DFT results

Ga1 In1 O4 Zn1 (R3m, rhombohedral), -1.5% uniaxial strain along [0001]
functional: GGA-PBEsol
energy difference ΔE with respect to the unstrained lattice: 1.504 meV atom⁻¹
longitudinal stress in uniaxial tension (+) or compression (−): -2.608 GPa

Bi2 S3, freestanding sheet, on the lattice of Bi2Se3
functional: r2SCAN+D3(BJ)
electron effective mass: 0.19 m_0

Hf4 Pt1 S2 Se8 (P3m1, trigonal)
functional: r2SCAN+D3(BJ)
ρ_calc: 7.425 g/cm^3
nearest-neighbor distance averaged over all atoms: 2.610 Å
a: 3.716 Å
unit cell dimension c: 30.02 Å
mean bond length between the Pt site and its 6 nearest neighbours: 2.510 Å

Al2 Ga1 N3 (P3m1, trigonal), P3m1 order with 33% unlike pairs
functional: PET-MAD-S 1.6 (machine-learned potential)
formation enthalpy: -1.32 eV/atom

TiCl4 (P2/c)
functional: PBE+D3(BJ)
lowest zone-centre optic mode frequency (negative when imaginary): 46.22 cm-1
one-third of the trace of the high-frequency dielectric tensor: 3.982
n∞ (orientational average): 1.995

In4 S1 Se1 Te2, freestanding sheet
functional: GGA-PBEsol
remark: doubtful
VBM depth below vacuum: 5.19 eV

rock-salt CoO
functional: rigid-ion Morse (force field)
remark: not the ground state
polycrystalline longitudinal sound velocity: 6.618 km s⁻¹
polycrystalline transverse sound velocity: 3.808 km s⁻¹
elastic Debye temperature θD: 593.5 K
experiment: longitudinal speed of sound 6.56 km/s (293 K), transverse speed of sound 3.32 km/s (293 K), Debye temperature 517 K (298 K, from elastic constants)

Ag2 Br3 Cu1 (P-3m1, trigonal)
functional: GGA-PBEsol
remark: doubtful: the cell is unstable against strain in DFT
elastic stiffness c11: 41.94 GPa
elastic stiffness c12: 72.85 GPa
elastic stiffness c13: 51.93 GPa
elastic stiffness c33: 73.59 GPa
elastic stiffness c44: 15.54 GPa